Simulation summary

## Ba3OTe2 (Pnma, #62)
r2SCAN+rVV10 results
electron effective mass along b: 0.26 mₑ
electron effective mass along [100]: 0.52 mₑ
effective mass of electrons along the crystallographic c axis: 1.8 mₑ

## LaPdAu2 (Pmmn, #59)
DFT (r2SCAN) results
formation energy: -0.74 eV atom⁻¹

## Ac3WO6Cl3 (P6_3/m, #176)
DFT (r2SCAN) results
number of 6d electrons per actinium atom in filled states: 1.1
VBM-referenced center of mass of the occupied Ac 6d partial DOS: -2.45 eV
number of 5f electrons per actinium atom in filled states: 0.4
VBM-referenced center of mass of the occupied Ac 5f partial DOS: -1.86 eV
number of 5d electrons per tungsten atom in filled states: 3.0
VBM-referenced center of mass of the occupied W 5d partial DOS: -4.03 eV

## Pb2YSbO6 (C2/m, #12)
DFT (r2SCAN) results
electron effective mass m*: 0.38 mₑ

## RbLiReCl6 (P-31c, #163)
r2SCAN+rVV10 shifted to the HSE06 gap results
index of refraction at 589 nm for light polarized perpendicular to the c-axis: 1.82
nc(589 nm): 1.80

## ZrAuGaAl (Pmmm, #47)
DFT (r2SCAN) results
interband ε2 at 0.5 eV: 26
interband ε2 at 0.75 eV: 25
interband ε2 at 1 eV: 23
interband ε2 at 1.25 eV: 21
interband ε2 at 1.5 eV: 19
interband ε2 at 2 eV: 20

## Y4Ru2CuZn (R-3m, #166)
DFT (r2SCAN) results
volume-specific absorption cross-section σ_abs/V of a small sphere in H₂O (400–700 nm): 20 μm²/μm³
volume-specific absorption cross-section σ_abs/V of a small sphere in H₂O (700–1350 nm): 7.1 μm²/μm³

## Cu2AuZn5 (Fmmm, #69)
DFT (r2SCAN) results
product of resistivity and electron mean free path along the least favourable axis: 9.35 ×10⁻¹⁶ Ω m²

## CaLaNpO6 (P-31c, #163)
DFT (r2SCAN) results
Ca-site Vzz: 2.81 ×10²¹ V/m²
asymmetry parameter of the electric field gradient at Ca: 0.00
magnitude of CQ(Ca): 2.77 MHz
highest NQR transition frequency for Ca: 0.595 MHz
La-site Vzz: 5.17 ×10²¹ V/m²
asymmetry parameter of the electric field gradient at La: 0.00

## Th3Tl5 (Cmcm, #63)
DFT (r2SCAN) results
minimum Tl–Tl interatomic distance: 3.10 Å
closest Th–Tl contact distance: 3.15 Å

## Ca3Ni4Si4N3 (I4/mmm)
DFT (r2SCAN) results
Bader partial charge averaged over Ca sites: 1.48 e
Bader partial charge averaged over Ni sites: -0.51 e
Bader partial charge averaged over Si sites: 1.07 e
Bader partial charge averaged over N sites: -2.22 e

## BaLu2Si3O10 (P2_1/m, #11)
DFT (r2SCAN) results
electron effective mass m*: 0.46 mₑ

## MgMoNi14 (P4/mmm, #123)
DFT (r2SCAN) results
local magnetic moment on Mo: -0.04 μB

## La4FeIn (Immm, #71)
DFT (r2SCAN) results
average Bader volume of La: 29.0 Å^3
average Bader volume of Fe: 22.7 Å^3
average Bader volume of In: 43.3 Å^3

## C14H20CuN4O12Zn (P-1, #2)
r2SCAN+rVV10 results
Bader partial charge averaged over N sites: -1.12 e
Bader partial charge averaged over H sites: 0.32 e
Bader partial charge averaged over Cu sites: 1.11 e
Bader partial charge averaged over Zn sites: 1.41 e
Bader partial charge averaged over C sites: 0.72 e
Bader partial charge averaged over O sites: -1.22 e

## ScPt2Ga (Cmcm, #63)
DFT (r2SCAN) results
volume-specific absorption cross-section σ_abs/V of a small sphere in H₂O (400–700 nm): 16 μm²/μm³
volume-specific absorption cross-section σ_abs/V of a small sphere in H₂O (700–1350 nm): 5.5 μm²/μm³

## Al2AmS4 (Cccm)
DFT (r2SCAN) results
calculated bandgap energy: 1.03 eV

## C16H15N3O (P-1, #2)
r2SCAN+rVV10 shifted to the HSE06 gap results
refractive index extrapolated to infinite wavelength: 1.77
clamped-ion dielectric permittivity ε(∞): 3.13
index of refraction n for 589 nm light: 1.82
long-wavelength birefringence: 0.171
Δn at 589 nm: 0.199
reciprocal dispersive power: 22

## CaYPtCu (F-43m, #216)
DFT (r2SCAN) results
real relative permittivity (n² − k²) at 633 nm: -3.6
ε″(633 nm): 8.2

## La4Ni3Sb8 (P-4m2, #115)
r2SCAN+rVV10 results
reflectance at a wavelength of 450 nm: 39 %
reflectance at a wavelength of 550 nm: 44 %
reflectance at a wavelength of 633 nm: 45 %
reflectance at a wavelength of 650 nm: 48 %

## Nb6CoAs2 (P-62m, #189)
DFT (r2SCAN) results
formation energy: -0.42 eV atom⁻¹

## MoFePt6 (P4/mmm, #123)
DFT (r2SCAN) results
maximum spin moment within an atomic sphere: 3.53 μB

## Ba2AlRuO6 (R-3m, #166)
DFT (r2SCAN) results
ab-plane hole mass: 4.5 mₑ
mh* along c: 9.7 mₑ

## AuAlCr4S8 (F-43m, #216)
DFT (r2SCAN) results
number of 5d electrons per gold atom in filled states: 9.5
VBM-referenced center of mass of the occupied Au 5d partial DOS: -3.30 eV
number of 3p electrons per aluminum atom in filled states: 1.6
number of 3d electrons per chromium atom in filled states: 4.7
VBM-referenced center of mass of the occupied Cr 3d partial DOS: -2.21 eV
number of 3p electrons per sulfur atom in filled states: 4.7